Q: What does r²SCAN+U give for RbMn(PO4)2 in P-1?
A: The m_e* (DOS) is 2.4 mₑ, the conduction band effective density of states N_c at 300 K is 9.2e+19 cm⁻³, the ΔE to next CB (same spin) is 1.78 eV, the energy offset to the CBM of the other spin channel is 2.66 eV, the effective hole mass is 3.3 mₑ and the hole density-of-states effective mass is 4.6 mₑ.

Q: What does r²SCAN give for SrTeO4 in Pbcn?
A: The m_e* (DOS) is 0.56 mₑ, the conduction band effective density of states N_c at 300 K is 1.1e+19 cm⁻³, the energy offset of the second conduction band from the first is 0.53 eV, the effective hole mass is 3.6 mₑ, the hole density-of-states effective mass is 6.2 mₑ and the N_v at 300 K is 3.9e+20 cm⁻³.

Task: estimate the r²SCAN+rVV10 result for (NH4)2C4O4 in C2/m.
Answer: m_e* (DOS) 3.1 mₑ, conduction band effective density of states N_c at 300 K 1.4e+20 cm⁻³, energy offset of the second conduction band from the first 2.75 eV, effective hole mass 10 mₑ, hole density-of-states effective mass 16 mₑ and N_v at 300 K 1.5e+21 cm⁻³

Task: estimate the r²SCAN+rVV10 result for C₄H₈O₂S₂ in P2₁/c.
Answer: m_e* (DOS) 2.4 mₑ, conduction band effective density of states N_c at 300 K 9.1e+19 cm⁻³, energy offset of the second conduction band from the first 0.30 eV, effective hole mass 4.5 mₑ, hole density-of-states effective mass 4.5 mₑ and N_v at 300 K 2.4e+20 cm⁻³

Task: estimate the r²SCAN+rVV10 result for CaCl₆GeLi₂ in C2/c.
Answer: m_e* (DOS) 7.8 mₑ, conduction band effective density of states N_c at 300 K 5.4e+20 cm⁻³, energy offset of the second conduction band from the first 0.00 eV, effective hole mass 4.0 mₑ, hole density-of-states effective mass 6.4 mₑ and N_v at 300 K 4e+20 cm⁻³

Q: What does r²SCAN+rVV10 give for C₁₁H₇Cl₃N₂O in P1̄?
A: The m_e* (DOS) is 6.0 mₑ, the conduction band effective density of states N_c at 300 K is 3.7e+20 cm⁻³, the energy offset of the second conduction band from the first is 0.00 eV, the effective hole mass is 5.1 mₑ, the hole density-of-states effective mass is 7.5 mₑ and the N_v at 300 K is 5.1e+20 cm⁻³.

Q: What does r²SCAN+rVV10 give for (H₃O)₂GeF₆·2H₂O in P2₁/c?
A: The m_e* (DOS) is 0.59 mₑ, the conduction band effective density of states N_c at 300 K is 1.1e+19 cm⁻³, the energy offset of the second conduction band from the first is 1.12 eV, the effective hole mass is 6.6 mₑ, the hole density-of-states effective mass is 9.5 mₑ and the N_v at 300 K is 7.4e+20 cm⁻³.

Q: What does r²SCAN+rVV10 give for C18H12O14Y2 in P-1?
A: The m_e* (DOS) is 3.1 mₑ, the conduction band effective density of states N_c at 300 K is 1.4e+20 cm⁻³, the energy offset of the second conduction band from the first is 0.21 eV, the effective hole mass is 37 mₑ, the hole density-of-states effective mass is 15 mₑ and the N_v at 300 K is 1.5e+21 cm⁻³.

Task: estimate the r²SCAN+rVV10 result for Tl6Br3ClF2 in C2/m.
Answer: m_e* (DOS) 0.58 mₑ, conduction band effective density of states N_c at 300 K 1.1e+19 cm⁻³, energy offset of the second conduction band from the first 1.07 eV, effective hole mass 0.40 mₑ, hole density-of-states effective mass 0.41 mₑ and N_v at 300 K 6.6e+18 cm⁻³

Q: What does r²SCAN give for Ba₂K₃O₆Pa in C2/m?
A: The m_e* (DOS) is 9.0 mₑ, the conduction band effective density of states N_c at 300 K is 6.8e+20 cm⁻³, the energy offset of the second conduction band from the first is 0.37 eV, the effective hole mass is 4.2 mₑ, the hole density-of-states effective mass is 8.3 mₑ and the N_v at 300 K is 6.1e+20 cm⁻³.

Task: estimate the r²SCAN result for Ag₂Al₂GeO₆ in C2/m.
Answer: m_e* (DOS) 0.57 mₑ, conduction band effective density of states N_c at 300 K 1.1e+19 cm⁻³, energy offset of the second conduction band from the first 3.75 eV, effective hole mass 2.3 mₑ, hole density-of-states effective mass 3.9 mₑ and N_v at 300 K 2e+20 cm⁻³

Q: What does r²SCAN+rVV10 give for Rb2GeS3 in C2/m?
A: The m_e* (DOS) is 1.3 mₑ, the conduction band effective density of states N_c at 300 K is 3.5e+19 cm⁻³, the energy offset of the second conduction band from the first is 0.68 eV, the effective hole mass is 3.1 mₑ, the hole density-of-states effective mass is 3.0 mₑ and the N_v at 300 K is 1.3e+20 cm⁻³.